Computed values

| Compound | Symmetry | System | Method | Remark | Result |
|---|---|---|---|---|---|
| C2H5 adsorbed on Ir(111) | - | supercell area of 1.03 nm² | optB88-vdW//rev-vdW-DF2 | - | average formation energy per adsorbate at a coverage of 6.8 nm⁻², relative to gas-phase CH4 and H2 1.07 eV; average formation energy per adsorbate at a coverage of 7.8 nm⁻², relative to gas-phase CH4 and H2 1.28 eV; average formation energy per adsorbate at a coverage of 8.7 nm⁻², relative to gas-phase CH4 and H2 1.58 eV |
| monoclinic zirconium dioxide | P2_1/c | Si–N defect pair (Si_Zr–N_O), charge state +3, at the O site coordinated by 3 Zr at 2.05–2.16 Å | r2SCAN | such values missed their lab check, which had only other elements | initial-state Zr 3d core-level binding energy shift relative to the pristine crystal for an atom 2.8 Å from the defect center 0.65 eV; initial-state Zr 3d core-level binding energy shift relative to the pristine crystal for an atom 3.5 Å from the defect center 0.62 eV |
| metal-ferroelectric-metal stack of (111)-oriented Pca2_1 HfO2 and V-terminated VN(111) at zero bias | - | monodomain film of 6 cation layers, rocksalt VN electrodes strained to the film lattice, sharp interfaces, P relative to cubic fluorite | RPBE on r2SCAN+rVV10 geometries | the same calculation in HSE06 missed its lab check; the electrode is strained by up to 7.3%; an electrode reconstructed | φ_Bn at the interface where P points from the electrode into the film 1.27 eV; E_C − E_F at the interface that the polarisation points towards 1.43 eV; Schottky barrier for holes Φ_Bp (P away from the contact) 3.28 eV; Φ_p (P pointing toward the interface) 3.13 eV |
| pristine (100) surface of TiN | - | reaction [C2H3O2]* + Mo(cht)(CO)3 → [C2H3O2]Mo(cht)(CO)2* + CO (Mo(cht)(CO)3 = tricarbonyl(cycloheptatriene)molybdenum) at a full inhibitor layer of acetic acid (bound by AcOH → C2H3O2* + ½ H2; 5.6 per nm²), less one molecule per cell,, surface cell area 1.78 nm² | r2SCAN+rVV10 | not checked against measurements | energy change of reaction from isolated reactants to adsorbed products 1.11 eV; energy of the separated products relative to the separated reactants 1.21 eV |
| low-density amorphous structure of InGaZnO4 at 5.24 grams per cubic centimetre | - | In atom (with a share of the trapped electrons; neighbours O at 2.12, 2.29 and 2.41 Å; nearest metal Ga at 3.07 Å; 4.04 Å from the defect) at interstitial H (charge -1; as a hydroxyl; nearest metals Ga at 2.4 Å, Zn at 2.5 Å, Ga at 3.1 Å, Ga at 3.6 Å and Zn at 3.6 Å) | LAK ΔSCF on r2SCAN geometries | not checked against measurements; a learned potential made the glass; it may ionize in a larger cell; metals trap two of the electrons, and in HSE06 such forms are almost never as stable as charge +1; includes a lasting rearrangement of the glass; without the cell's charged background, about 0.2 eV higher per unit of positive charge | In 3d core-level binding energy shift relative to the In average in the defect-free film -0.57 eV |
| bare, unpassivated (100) MgO | - | surface Mg atom (bonded to 5 O, and to O of the adsorbate; 0.1 Å above the adsorbate-free surface's top heavy atom) beside intact adsorbed EtOH, coverage = 0.71/nm2 | PBEsol ΔSCF on r2SCAN+rVV10 geometries | - | Mg 2p3/2 chemical shift referenced to the substrate's own Mg 2p3/2 line 0.55 eV |
| the reaction Ru(Me-amd)(CO)2* → Ru(Me-amd)(CO)* + CO* on Ru(10-11) | - | Me-amd: N,N'-dimethylacetamidinate | harmonic transition-state theory on RPBE//rev-vdW-DF2 | - | log₁₀ of the forward rate constant k_f (s⁻¹) at 200 °C 11.3; log₁₀ of the forward rate constant k_f (s⁻¹) at 300 °C 11.7; log₁₀ of the forward rate constant k_f (s⁻¹) at 400 °C 11.9 |
| the reaction Ni(CO)2* → Ni(CO)* + CO* on Si-terminated NiSi2(111) | - | - | rev-vdW-DF2 | - | TS Ni···C distance (bond cleavage) 2.32 Å; ν_imag of the transition state (magnitude, slab frozen) 115 cm^-1; net atomic Bader charges summed over the adsorbate in the transition state -0.66 e; ZPE(TS) − ZPE(reactant state) -0.02 eV |
| silicon (Si) | - | Ni–B defect pair (Ni_i–B_Si), charge state -1, C_3v symmetry | PBEsol at r2SCAN's lattice | further local modes may be missing | d(B–Ni) at the defect (64-atom host supercell, 1 k-point) 2.024 Å |
| NCO⁻ + SeCl fragmentation channel in DEA to gaseous SeCl(NCO) | - | - | CCSD(T)//ωB97X-D3(BJ) | not checked against measurements | reaction threshold energy from thermochemistry at 0 K -1.09 eV |
| amorphous SiO2 surface with an OH density of 4.1 nm⁻² | - | reaction O-H* + HfCp(NMe2)3 → O-Hf(C5H5)(NMe2)2* + HNMe2 (HfCp(NMe2)3 = (cyclopentadienyl)tris(dimethylamido)hafnium) at a full inhibitor layer of (dimethylamino)trimethylsilane (bound by SiMe3(NMe2) + H* → SiC3H9* + C2H7N; 2.8 per nm²), surface cell area 1.45 nm² | r2SCAN+rVV10 | not checked against measurements; a spectator ligand has slipped on or left its metal; one patch of a glass that a learned potential made; the slab has a lower form | energy change of reaction from isolated reactants to adsorbed products 1.14 eV |
| gallium(III) phosphide (GaP) | - | H–vacancy defect pair (H_i–V_P), lowest formation energy configuration for each q | DD-r2SCAN | not checked against measurements | relaxation volume at charge +2, Fermi level at the top of the valence band 10.0 Å³; relaxation volume for q = +2, E_F at the CBM 4.2 Å³; biaxial strain coefficient of the formation energy ((001) plane, tensile strain positive) in charge state +2, Fermi energy at the valence-band maximum -65 meV/%; strain derivative of the defect formation energy for uniaxial stress along [110] (tensile strain positive), charge state +2, E_F at the VBM, minimum over defect orientations -37 meV/%; upper limit over orientations of the formation energy vs. tensile strain slope, uniaxial stress along [110], charge +2, Fermi energy at the valence band edge -26 meV/% |
| (111)-oriented polar orthorhombic Hf0.5Zr0.5O2 (space group Pca2_1) between short-circuited nitrogen-terminated MoN(0001) electrodes | - | 6 cation layers thick, ordered alloy, NiAs-type MoN strained to match the film, abrupt interfaces, single domain, polarization relative to cubic fluorite | r2SCAN+rVV10 | not checked against measurements; the electrode is strained by up to 5.4%; an electrode reconstructed | out-of-plane electric field E_z inside the film (negative if antiparallel to P) -1.9 MV/cm |
| disordered RuO2 layer on Ru(0001), with 3.8 OH per nm² (a model of ruthenium's native oxide) | - | tricarbonyl(trimethylenemethane)ruthenium adsorbed, 1.57 nm² cell | optB88-vdW//r2SCAN+rVV10 | not checked against measurements; includes a change of the surface's moments; its electronic state is in doubt; one patch of a glass that a learned potential made; the adsorbed molecule has a nearly broken bond | E_ads of the molecule (negative = bound) -0.79 eV |
| reaction Cu(cyclo[CCH2CH2CHCHCH2CH2CH])* → Cu* + cyclo[CCH2CH2CHCHCH2CH2CH]* on Al-terminated θ-CuAl2(001) | - | - | r2SCAN+rVV10//rev-vdW-DF2 | this method puts whole depositions too far uphill; the surface itself rearranges | ΔE_r (each adsorbed species calculated separately) 0.00 eV |
| ZrNCl (β form, freestanding monolayer) with Cl in place of one Zr atom | - | - | r2SCAN+rVV10 + spin-orbit coupling | the same atoms are lower as another defect; such values missed their lab check | (-1/-2) double acceptor level above the valence band 2.35 eV; (-1/-2) double acceptor level below the conduction band -0.16 eV; vacuum-aligned ε(-1/-2) -4.59 eV |